DFT results

hybrid DFT (HSE06) run on A-lanthanum oxide, vanadium incorporated on the La sublattice, charge +1, spin 1/2, about Cs symmetry, nucleus: La with 7 O at 2.37 to 2.72 Å, 3.97 Å from the atom with the most spin, mean of 2 alike (remark: hardly checked against measurements for such a metal; the isotropic part lacks core polarization) finished: isotropic HFCC for lanthanum-139 = -2.63 MHz, ¹³⁹La dipolar hyperfine term A_dip (A∥ = A_iso + 2A_dip) = -0.26 MHz